Calculated properties

DFT-r2SCAN run on tetragonal ZrNbN2 (space group P4/mmm, No. 123) finished: lowest optical phonon at the zone centre (negative if imaginary) = 83.49 cm⁻¹
DFT (LDA) run on hexagonal WC (space group P-6m2), +3% biaxial strain in the (0001) plane, other dimensions held finished: density of states within about 0.2 eV of the Fermi level = 0.173 states/eV per atom, mean Fermi velocity = 4.872 10⁵ m/s
DFT-PBE run on Pb2CaMoO6 (space group Fm-3m) finished: formation energy = -1.82 eV/atom
HSE06@PBE run on rhombohedral TlSbTe2 (space group R-3m, No. 166) finished: calculated smallest direct gap = 0.404 eV
PBE+U run on monoclinic Ag2Co3TaO8 (space group C2/m, No. 12) finished: volume = 12.3 Å³/atom
SevenNet-l3i5 (machine-learned potential) run on hexagonal Gd2O3 (space group P-3m1) finished: formation energy = -3.44 eV/atom [observed: Gd2O3 (phase not stated): formation enthalpy -1816 kJ/mol (from heat of combustion of Gd metal, per Gd atom)]
DFT-r2SCAN run on Tl6SiGeF14 (space group Cmmm), at 4.5 GPa finished: longest distance from Si to its first shell of neighbours = 1.691 Å, change in volume = -8.795 %
CHGNet 0.3.0 (machine-learned potential) run on cubic BaMnWSiO6 (space group F-43m, No. 216) finished: lowest optical phonon at the zone centre (negative if imaginary) = -325.5 cm⁻¹
DFT-PBE run on skutterudite NaCo4Sb12 finished: magnetic moment = 0.00 μB/atom
SCAN run on orthorhombic Zr4CN3 (space group Cmmm, No. 65), +1% uniaxial strain along [001] finished: density of states within about 0.2 eV of the Fermi level = 0.278 states/eV per atom
HSE06@PBE run on trigonal ordered Cd0.25Zn0.75Te (space group P3m1, No. 156) finished: calculated smallest direct gap = 1.526 eV
DFT-PBEsol run on InGa6AlN8 (space group Pm), +1% biaxial strain in the (010) plane finished: lattice constant a = 5.278 Å, lattice constant b = 3.190 Å, lattice constant c = 11.29 Å, density = 5.874 g/cm³, mean distance to the nearest neighbour = 1.949 Å, shortest distance from In to its first shell of neighbours = 2.102 Å